[PBEsol ΔSCF on r2SCAN+rVV10 geometries] α-cristobalite SiO2(101) with 4.9 single silanols per nm², C atom (in C3H8ClOSi; bonded to 2 H, C and Si) of the adsorbed product of the step O-Si(nPr)Cl2* + H2O → O-Si(nPr)Cl(OH)* + HCl (earlier: Si(nPr)Cl3 binds at O-H and loses Cl as HCl), coverage 0.61 per nm² (remark: not checked against measurements; the product may have lower forms): core-level C 1s binding-energy shift (relative to C bonded to 2 H, C and Si in gaseous Si(nPr)Cl3) = -0.69 eV